Relaxed structures from a DFT study of HNMe2 adsorbed on bare 4H-SiC(11-20)

They can include metastable forms and reference structures, such as a clean host or a free molecule. Learned potentials proposed many of the starting structures, and made any amorphous part.

A slab (C58H7NSi56), relaxed in r2SCAN+rVV10 with the first 48 atoms held:
122
Lattice="10.6518 0 0 0 10.0683 0 0 0 30" pbc="T T F"
C 5.322 3.176 5
C 10.648 3.176 5
C 0.009 8.21 5
C 5.334 8.21 5
C 3.58 0.685 5.093
C 8.906 0.686 5.093
C 1.751 5.72 5.093
C 7.077 5.72 5.093
Si 0.177 4.915 5.233
Si 5.503 4.915 5.233
Si 5.154 9.95 5.233
Si 10.48 9.95 5.233
Si 3.742 2.418 5.278
Si 9.068 2.418 5.278
Si 1.589 7.452 5.278
Si 6.915 7.453 5.278
Si 2.654 0.008 6.533
Si 7.98 0.009 6.532
C 0.896 0.635 6.545
C 6.222 0.635 6.545
Si 0.884 2.519 6.497
Si 6.21 2.519 6.497
Si 2.677 5.043 6.533
Si 8.003 5.043 6.533
C 4.435 5.669 6.545
C 9.761 5.669 6.545
Si 4.447 7.553 6.497
Si 9.773 7.553 6.497
C 2.646 3.164 6.559
C 7.971 3.164 6.558
C 2.685 8.198 6.559
C 8.011 8.198 6.559
C 3.536 0.614 8.109
C 8.862 0.615 8.109
Si 3.553 2.506 8.117
Si 8.879 2.507 8.117
C 0.009 3.133 8.095
C 5.335 3.133 8.095
Si 0.018 5.021 8.114
Si 5.344 5.021 8.114
C 1.795 5.648 8.109
C 7.121 5.649 8.109
Si 1.778 7.54 8.117
Si 7.104 7.542 8.118
C 5.322 8.167 8.096
C 10.648 8.167 8.095
Si 5.313 10.055 8.114
Si 10.639 10.055 8.114
C 0.888 0.617 9.643
Si 0.884 2.512 9.642
Si 6.208 2.507 9.645
C 2.66 3.144 9.643
C 7.984 3.144 9.643
Si 2.669 5.031 9.644
Si 7.993 5.031 9.644
C 4.446 5.652 9.645
C 9.771 5.652 9.644
Si 4.449 7.549 9.648
Si 9.773 7.547 9.645
C 2.671 8.177 9.644
C 7.997 8.178 9.647
Si 2.667 10.064 9.646
Si 7.984 10.065 9.643
C 6.209 0.614 9.653
C 3.541 0.615 11.178
C 8.862 0.613 11.179
Si 3.555 2.503 11.167
Si 8.879 2.506 11.166
C 0.008 3.134 11.192
C 5.336 3.131 11.196
Si 0.018 5.023 11.173
Si 5.344 5.02 11.174
C 1.794 5.65 11.18
C 7.12 5.65 11.181
Si 1.778 7.543 11.172
Si 7.099 7.543 11.174
C 5.322 8.168 11.197
C 10.645 8.168 11.197
Si 5.32 10.059 11.207
Si 10.64 10.056 11.171
Si 7.968 0.012 12.75
C 0.907 0.637 12.732
C 2.648 3.167 12.72
C 7.97 3.166 12.723
C 4.437 5.664 12.742
C 9.759 5.671 12.745
C 2.685 8.199 12.725
C 8.002 8.195 12.744
Si 2.672 0.012 12.757
C 6.211 0.621 12.779
Si 0.892 2.519 12.783
Si 6.209 2.502 12.788
Si 2.68 5.044 12.754
Si 8 5.043 12.754
Si 4.45 7.557 12.797
Si 9.765 7.555 12.795
Si 3.726 2.404 14.002
Si 9.084 2.433 13.986
Si 0.182 4.922 14.048
Si 6.88 7.434 14.006
Si 1.593 7.46 14.005
Si 10.497 9.958 14.037
Si 5.501 4.906 14.052
C 3.584 0.676 14.188
C 8.925 0.703 14.178
C 1.753 5.727 14.197
C 7.079 5.702 14.206
C 0.009 3.183 14.286
C 5.319 3.162 14.307
C 0.008 8.218 14.295
C 5.309 8.19 14.298
Si 5.225 9.983 14.258
H 6.479 1.395 15.67
H 7.813 9.453 15.792
N 6.023 0.508 15.92
C 7.018 9.642 16.51
H 4.393 1.658 16.622
H 6.501 8.725 16.785
C 4.993 0.817 16.949
H 4.354 10.013 17.076
H 7.46 0.038 17.392
H 5.495 1.056 17.887
